When BiMgCa₂As (space group Cmc2₁, no. 36) is calculated with DFT (PBEsol), the electron band mass is 0.31 m0.